DFT results

HSE06 run on Pu2Ir3Rh3B4 (space group P6/mmm), 1 + 1 superlattice (remark: doubtful: differences from other cells or methods may come from unequal k-meshes, smearings or other settings) finished: net moment = 0.92 μB per atom
r2SCAN run on Co2InS2 (space group I4/mmm) finished: net moment = 0.37 μB per atom
HSE06 run on Zn2VS4 (space group I-4) finished: net moment = 0.14 μB per atom
r2SCAN run on BaSrCuO3 (space group Pmmn), 2 + 2 superlattice (remark: doubtful) finished: net moment = 0.04 μB per atom
PBEsol run on KRbEu2O4 (space group P2/m), superlattice with 1/1 periodicity finished: net moment = 1.50 μB per atom
HSEsol run on MnCoSi (space group P6_3/mmc) finished: net moment = 1.45 μB per atom
HSE06 run on ordered Fe2In0.5Ga0.5 (space group P-3m1), superlattice with 1/1 periodicity finished: net moment = 1.77 μB per atom
WC run on NbFe2Pt (space group P4/mmm) finished: net moment = 0.67 μB per atom
PBEsol run on Co8NiPd (space group Pmmn), superlattice with 2/2 periodicity (remark: doubtful: differences from other cells or methods may come from unequal k-meshes, smearings or other settings) finished: net moment = 1.44 μB per atom
LDA run on Mn2SSe2, free-standing 2D crystal, bilayer, parallel stacking, Se over Se finished: net moment = 1.25 μB per atom
PBEsol+SOC run on PuRh3B2 (space group P6/mmm) finished: net moment = 0.81 μB per atom
HSE12s run on CsGdSeS (space group P2/m), 1 + 1 superlattice finished: net moment = 1.75 μB per atom
r2SCAN run on Fe3Co4Cu (space group P4/mmm) finished: net moment = 1.92 μB per atom
v2-sregTM run on Fe2RuRhPt2 (space group P4mm), superlattice with 1/1 periodicity (remark: not the ground state) finished: net moment = 0.88 μB per atom
BEEF-vdW run on Y2MnRh2 (space group Immm) finished: net moment = 0.81 μB per atom
PBEsol run on La2AlFeO6 (space group Fm-3m), superlattice with 1/1 periodicity (remark: doubtful: the run may have ended in a false, metastable or unconverged electronic or spin state) finished: net moment = 0.34 μB per atom
r2SCAN run on Co4Pt2Cu3Ni3 (space group Pmm2), 1 + 1 superlattice finished: net moment = 0.84 μB per atom
LDA run on Pt2CoNi2Al3 (space group R3m) finished: net moment = 0.16 μB per atom
HSE12s run on K2RuI6 (space group Fm-3m) finished: net moment = 0.22 μB per atom
r2SCAN run on BaCo2GaAs (space group Cmme), 2 + 2 superlattice (remark: doubtful) finished: net moment = 0.01 μB per atom
r2SCAN run on MgMnSe2 (space group P4/mmm), superlattice with 3/3 periodicity (remark: not the ground state) finished: net moment = 1.25 μB per atom
v2-sregTM run on CoPtNi (space group P-6m2) finished: net moment = 1.01 μB per atom
HSE06 run on ErVS4 (space group I41/amd) finished: net moment = 0.50 μB per atom
mBEEF run on MnSeS (space group P3m1), superlattice with 1/1 periodicity finished: net moment = 1.00 μB per atom